First-principles data

Q: What does PBEsol on HSE06 geometries give for a lattice vacancy (VSi) in diamond cubic silicon (#227) (charge -1, spin 1/2, about C2v symmetry, nucleus: Si with 3 Si at 2.35 to 2.40 Å, with the most spin, mean of 2 alike) (remark: not the lowest state that a search found; the ground state is unsure)?
A: The net spin on the atom (in its Voronoi cell) is 0.196 electrons.

Q: What does r2SCAN on HSE06 geometries give for the La-vacancy pair (LaHf–VO) in monoclinic hafnium oxide (#14) (charge 0, spin 1/2, on the O site with 3 Hf at a mean 2.08 Å, about C1 symmetry, nucleus: Hf with 7 O at 2.03 to 2.26 Å, 3.52 Å from the atom with the most spin)?
A: The net spin on the atom (in its Voronoi cell) is 0.006 electrons.

Q: What does PBEsol on HSE06 geometries give for C on Si's site next to a vacancy of Si in zinc-blende SiGe (F-43m) (an ordered alloy, charge +1, spin 1/2, about Cs symmetry, nucleus: Si with 4 Ge at 2.40 to 2.42 Å, 6.33 Å from the atom with the most spin) (remark: sensitive to the k-mesh)?
A: The net spin on the atom (in its Voronoi cell) is 0.029 electrons.

Q: What does DD-PBE0 on HSE06 geometries give for B on Si's site next to a vacancy of C in 4H-SiC (P63mc) (4H polytype, charge 0, spin 1/2, on the hexagonal site of C and the quasi-cubic site of Si, about Cs symmetry, nucleus: Si with 4 C at 1.88 Å, 3.04 Å from the atom with the most spin)?
A: The net spin on the atom (in its Voronoi cell) is 0.019 electrons.

Task: estimate the DD-PBE0 on HSE06 geometries result for Ir on Si's site in α-quartz SiO2 (P3221) (charge +2, spin 1/2, about C2 symmetry, nucleus: Ir with 4 O at 1.77 to 1.80 Å, part of the defect and with the most spin).
Answer: net spin on the atom (in its Voronoi cell) 0.509 electrons

Q: What does HSE give for Si on the Hf site (SiHf) in zircon-type hafnium silicate (charge -1, spin 1/2, about C1 symmetry, nucleus: Si with 3 O at 1.74 to 1.78 Å, part of the defect and with the most spin)?
A: The net spin on the atom (in its Voronoi cell) is 0.618 electrons, the net s spin on the atom (in its PAW sphere) is 0.274 electrons, the net p spin on the atom (in its PAW sphere) is 0.146 electrons and the net d spin on the atom (in its PAW sphere) is 0.003 electrons.

Task: estimate the DD-PBE0 on HSE06 geometries result for interstitial H next to interstitial H in monoclinic ZrO2 (P21/c) (charge -1, spin 1/2, about C1 symmetry, nucleus: Zr with 7 O at 2.11 to 2.29 Å and 1 H at 2.40 Å, with the most spin) (remark: this charge is never the stable one).
Answer: net spin on the atom (in its Voronoi cell) 0.383 electrons

Q: What does DD-PBE0 on HSE06 geometries give for Cu substituting for Ga (CuGa) in beta-gallium oxide (#12) (charge -1, spin 1/2, on the Ga site with 6 O at a mean 2.00 Å, about C1 symmetry, nucleus: Cu with 6 O at 1.95 to 2.25 Å, part of the defect and with the most spin)?
A: The net spin on the atom (in its Voronoi cell) is 0.805 electrons.

Task: estimate the DD-PBE0 on HSE06 geometries result for the C-vacancy pair (CO–VO) in ordered Hf0.5Zr0.5O2 (#7) (polar orthorhombic phase, Hf and Zr in alternate (001) planes, charge +1, spin 1/2, on the O site with 2 Hf and 2 Zr at a mean 2.19 Å and the O site with 2 Hf and 2 Zr at a mean 2.19 Å, about C1 symmetry, nucleus: Hf with 7 O at 2.03 to 2.26 Å, 4.45 Å from the atom with the most spin) (remark: this charge is never the stable one).
Answer: net spin on the atom (in its Voronoi cell) 0.007 electrons

Q: What does r2SCAN on HSE06 geometries give for C on N's site next to C on N's site in beta-Si3N4 (P63/m) (charge -1, spin 1/2, on the N site with 3 Si at a mean 1.73 Å and the N site with 3 Si at a mean 1.73 Å, about C3h symmetry, nucleus: C with 3 Si at 1.78 Å, part of the defect and with the most spin, mean of 2 alike) (remark: this charge is never the stable one)?
A: The net spin on the atom (in its Voronoi cell) is 0.407 electrons.

Task: estimate the PBEsol on HSE06 geometries result for Cu substituting for Ti (CuTi) in rutile (titanium dioxide) (charge 0, spin 3/2, about C1 symmetry, nucleus: Ti with 6 O at 1.88 to 2.10 Å, 3.49 Å from the atom with the most spin) (remark: a lower, rearranged state exists).
Answer: net spin on the atom (in its Voronoi cell) 0.003 electrons

Task: estimate the DD-PBE0 on HSE06 geometries result for a missing Ga atom (VGa) in IGZO (InGaZnO4) (#10) (Ga and Zn ordered in rows, charge 0, spin 1/2, about C1 symmetry, nucleus: In with 6 O at 2.13 to 2.22 Å, 4.74 Å from the atom with the most spin) (remark: the state is in doubt).
Answer: net spin on the atom (in its Voronoi cell) 0.000 electrons

Task: estimate the DD-PBE0 on HSE06 geometries result for a vacancy of As next to interstitial H in zinc-blende GaAs (F-43m) (charge -1, spin 1/2, about C1 symmetry, nucleus: Ga with 3 As at 2.49 to 2.67 Å, 1 Ga at 2.73 Å and 1 H at 2.77 Å, 3.62 Å from the atom with the most spin) (remark: this charge is never the stable one).
Answer: net spin on the atom (in its Voronoi cell) 0.043 electrons

Q: What does HSE give for the vacancy-H pair (v(N)–H(i)) in wurtzite gallium nitride (#186) (charge +1, spin 1/2, about Cs symmetry, nucleus: Ga with 4 N at 1.94 to 1.95 Å, 3.12 Å from the atom with the most spin, mean of 2 alike) (remark: this charge is never the stable one)?
A: The net spin on the atom (in its Voronoi cell) is 0.007 electrons, the net s spin on the atom (in its PAW sphere) is 0.003 electrons, the net p spin on the atom (in its PAW sphere) is 0.004 electrons and the net d spin on the atom (in its PAW sphere) is 0.001 electrons.

Task: estimate the PBEsol on HSE06 geometries result for Co substituting for Zn (CoZn) in zincite (zinc oxide) (charge 0, spin 3/2, about C3v symmetry, nucleus: Co with 4 O at 1.97 to 1.99 Å, part of the defect and with the most spin) (remark: not a gapped ground state in this method).
Answer: net spin on the atom (in its Voronoi cell) 2.676 electrons